Task: estimate the DFT-HSE06 result for the complex formed by a chlorine-for-carbon substitution and a vanadium-for-silicon substitution in 4H-SiC (remark: shallow levels aren't counted).
Answer: highest stable charge 3 e and lowest stable charge -1 e

Task: estimate the DFT-HSE06 result for the (Be_Ga + Cd_Ga) complex in GaN (remark: the host may rearrange around Be_Ga–Cd_Ga(+1); shallow levels aren't counted).
Answer: highest stable charge 1 e

Task: estimate the DFT-HSE06 result for the (Ba_Hf + Mg_Hf) complex in m-HfO2 (remark: the host may rearrange around Ba_Hf–Mg_Hf(0); shallow levels aren't counted).
Answer: highest stable charge 0 e